Nb3 Pd2 [I4/mmm, no. 139], (001) plane strained biaxially by -1.5%
functional: HSE06 hybrid DFT
average volume per atom: 16.1 A^3/atom

Al1 Ru2 Ta1 [Fm-3m, no. 225], at the lattice parameters of TaCo2Al
functional: MACE-MPA-0 (machine-learned potential)
remark: without LO-TO splitting
ω_max(Γ): 380 1/cm

CrAu5 [Cmmm], -2.25% biaxial strain in the (001) plane
functional: PBEsol+DMFT
maximum dynamically screened moment of a d shell in the paramagnetic state: 4.455 μB
maximum short-time (τ = 0) d-shell moment: 4.520 μB

Hf1 N2 V1 [P-6, no. 174]
functional: PET-MAD-S 1.6 (machine-learned potential)
GH: 179.4 GPa
Hill Young's modulus EH: 440.4 GPa
elastic constant C11: 522.9 GPa
elastic constant C12: 135.6 GPa
elastic constant C13: 97.66 GPa
elastic constant C33: 731.4 GPa

Mo1 Pt1 Ru1 W1 [Ama2, no. 40]
functional: SevenNet-0 (machine-learned potential)
enthalpy of formation: -0.20 eV atom⁻¹

η-AuSn4 [Ccce, no. 68], -1.5% [100] uniaxial strain
functional: DFT-LDA
electronic density of states near the Fermi level (within about 0.2 eV): 0.434 states/eV per atom

Al2 Mg1 Se4 [I-42m, no. 121]
functional: HSE06 hybrid DFT
remark: without LO-TO splitting
ω_max(Γ): 422 1/cm

Al1 Nb1 O6 Sr2 [I4/m, no. 87]
functional: DSH+SOC
calculated minimum direct band gap: 5.792 eV